Simulation summary

Crystal & Symmetry & System & Method & Remark & Result \\
\hline
TiAu$_4$ & I4/m & +1.6% biaxial strain in the (110) plane & r2SCAN & - & strain energy 4.777 meV atom⁻¹; mean in-plane normal stress in the tension-positive convention 2.754 GPa \\
Ga$_2$SeTe$_2$ & Imm2 & +3% biaxial strain in the (001) plane & PBEsol & - & strain energy 9.675 meV atom⁻¹; mean in-plane normal stress in the tension-positive convention 1.680 GPa \\
Cd$_2$Be$_2$S$_3$Se & R3m & -0.5% uniaxial strain along [1-100] & r2SCAN & - & strain energy 0.110 meV atom⁻¹; applied uniaxial stress (σ > 0 for tension) -0.349 GPa \\
Zn$_6$S$_2$TeSe$_3$ & P1 & -1.5% uniaxial strain along [001] & Stillinger-Weber (force field) & - & strain energy 1.538 meV atom⁻¹; applied uniaxial stress (σ > 0 for tension) -1.421 GPa \\
MgCd$_2$Zn$_2$O$_5$ & R3m & +2% biaxial strain in the (10-10) plane, other dimensions held & r2SCAN & - & strain energy 9.313 meV atom⁻¹; mean in-plane normal stress in the tension-positive convention 5.328 GPa \\
RaSr$_2$Se$_3$ & P-3m1 & +2% biaxial strain in the (11-20) plane & PBEsol & - & strain energy 6.354 meV atom⁻¹; mean in-plane normal stress in the tension-positive convention 1.528 GPa \\
BeZn$_4$SeTe$_4$ & Imm2 & -0.75% biaxial strain in the (001) plane & PBEsol & - & strain energy 0.682 meV atom⁻¹; mean in-plane normal stress in the tension-positive convention -0.577 GPa \\
NaCuHgSnSe$_4$ & I-4 & -1.2% biaxial strain in the (110) plane & PBEsol & - & strain energy 1.748 meV atom⁻¹; mean in-plane normal stress in the tension-positive convention -0.874 GPa \\
HfSnO$_4$ & Cmmm & +0.5% biaxial strain in the (001) plane & SevenNet-0 (machine-learned potential) & - & strain energy 0.584 meV atom⁻¹; mean in-plane normal stress in the tension-positive convention 1.463 GPa \\
B3 zinc(II) oxide & - & +1.6% biaxial strain in the (110) plane, other dimensions held & vdW-DF2 & - & strain energy 5.242 meV atom⁻¹; mean in-plane normal stress in the tension-positive convention 4.083 GPa \\
silicon phosphide & P-3m1 & +0.5% biaxial strain in the (0001) plane & rev-vdW-DF2 & - & strain energy 0.583 meV atom⁻¹; mean in-plane normal stress in the tension-positive convention 0.916 GPa \\
YTlSe$_2$ & P6$_3$/mmc & +1% biaxial strain in the (0001) plane & PBEsol & - & strain energy 1.327 meV atom⁻¹; mean in-plane normal stress in the tension-positive convention 0.757 GPa \\
ordered GaSe$_{0.5}$S$_{0.5}$ & P3m1 & +1% uniaxial strain along [1-100] & LDA & - & strain energy 0.629 meV atom⁻¹; applied uniaxial stress (σ > 0 for tension) 0.968 GPa \\
weberite-type La$_3$TaO$_7$ & Cmcm & -3% uniaxial strain along [010] & PET-MAD-S 1.6+D3(BJ) (machine-learned potential) & - & strain energy 5.504 meV atom⁻¹; applied uniaxial stress (σ > 0 for tension) -4.137 GPa \\
ScGaAl$_2$N$_4$ & Pmm2 & +2% biaxial strain in the (001) plane & PET-OMAD-S (machine-learned potential) & - & strain energy 5.385 meV atom⁻¹; mean in-plane normal stress in the tension-positive convention 3.732 GPa \\
B1 indium(III) nitride & - & +4.5% shear strain between [110] and [001] & r2SCAN+D3(BJ) & - & strain energy 10.79 meV atom⁻¹; σ$_{shear}$ 6.136 GPa \\
Sr$_2$SnI$_6$ & C2/m & +3% biaxial strain in the (001) plane, other dimensions held & r2SCAN+D3(BJ) & - & strain energy 6.604 meV atom⁻¹; mean in-plane normal stress in the tension-positive convention 0.726 GPa \\
barium yttrium oxide & Fd-3m & +2.25% biaxial strain in the (110) plane, other dimensions held & r2SCAN & - & strain energy 12.69 meV atom⁻¹; mean in-plane normal stress in the tension-positive convention 5.208 GPa \\
In$_2$Ga$_4$AlP$_7$ & Imm2 & -2% uniaxial strain along [100] & PBEsol & - & strain energy 3.285 meV atom⁻¹; applied uniaxial stress (σ > 0 for tension) -2.457 GPa \\
full-Heusler TaFe$_2$Al & Fm-3m & +1.6% biaxial strain in the (110) plane & EAM (force field) & - & strain energy 4.220 meV atom⁻¹; mean in-plane normal stress in the tension-positive convention 2.945 GPa \\
zinc-blende ZnSe & F-43m & +1.5% uniaxial strain along [111] & r2SCAN & - & strain energy 1.523 meV atom⁻¹; applied uniaxial stress (σ > 0 for tension) 1.519 GPa \\
Pb$_2$SnS$_3$ & Immm & +1% biaxial strain in the (010) plane & PBEsol & - & strain energy 2.432 meV atom⁻¹; mean in-plane normal stress in the tension-positive convention 1.518 GPa \\
β1-Cu$_3$Al & Fm-3m & +2% uniaxial strain along [001] & r2SCAN & doubtful: the k-mesh, or the interpolation on it, may be too coarse & strain energy 0.990 meV atom⁻¹; applied uniaxial stress (σ > 0 for tension) 0.613 GPa \\
BaCa4Cd & P4/mmm & +3% biaxial strain in the (001) plane & MS-B86bl & doubtful & strain energy 6.427 meV atom⁻¹ \\
In$_4$N$_2$PAs & Pm & +4.5% shear strain between [010] and [001] & PET-OMAD-S (machine-learned potential) & - & strain energy 4.095 meV atom⁻¹; σ$_{shear}$ 1.359 GPa \\
Sc$_2$AlN$_3$ & Immm & +3.6% uniaxial strain along [010], other dimensions held & PBEsol & - & strain energy 13.20 meV atom⁻¹; applied uniaxial stress (σ > 0 for tension) 10.93 GPa \\
HfSnPt$_2$Se$_8$ & P2/m & +1.2% uniaxial strain along [100] & rVV10 & - & strain energy 0.896 meV atom⁻¹; applied uniaxial stress (σ > 0 for tension) 0.945 GPa \\
Sr$_2$TaNbO$_7$ & Cm & -4.5% biaxial strain in the (001) plane & PBEsol & - & strain energy 23.06 meV atom⁻¹; mean in-plane normal stress in the tension-positive convention -4.774 GPa \\
orthorhombic zinc silicon nitride & Pna2$_1$ & +1% biaxial strain in the (001) plane, other dimensions held & r2SCAN+D3(BJ) & - & strain energy 3.353 meV atom⁻¹; mean in-plane normal stress in the tension-positive convention 5.167 GPa \\
Ba2NF & R-3m & +1.6% biaxial strain in the (0001) plane & PET-MAD-S 1.6 (machine-learned potential) & - & strain energy 3.446 meV atom⁻¹; mean in-plane normal stress in the tension-positive convention 1.488 GPa \\
Pb4S2SeTe & P4mm & +1.5% uniaxial strain along [100] & rev-vdW-DF2 & - & strain energy 1.124 meV atom⁻¹; applied uniaxial stress (σ > 0 for tension) 0.785 GPa \\
Pb$_4$SnTe$_5$ & R-3m & -3% biaxial strain in the (0001) plane, other dimensions held & MACE-MPA-0 (machine-learned potential) & - & strain energy 17.35 meV atom⁻¹; mean in-plane normal stress in the tension-positive convention -2.818 GPa \\